| Formula | System | Theory | Remark | Shortest bond from adsorbate O to surface N [Å] | Shortest hydrogen bond (N-H···O, from the surface's H to the acceptor) [Å] |
|---|---|---|---|---|---|
| GaN(10-10) surface bearing one NH2 per topmost Ga and one H per topmost N plus adsorbed atomic oxygen | areal density of adsorbates: 1.01 nm⁻² | r2SCAN+rVV10 | at best metastable, as a reacted form is lower in r2SCAN+rVV10 | 1.41 | 1.60 |